Calculated properties

Compound & Case & Method & Average length of the stretching bonds [Å] \\
\hline
α-cristobalite SiO2(101) with 4.9 single silanols per nm² & band of the Si-O stretch of OH bonded to Si (mixed with the bend of OH bonded to Si; motion of the slab's own bonds; 5 modes per cell) at the reacting site before the step O-H* + GaMe3 → O-GaMe2* + CH4, 1.6 nm² cell & rev-vdW-DF2 & 1.644 \\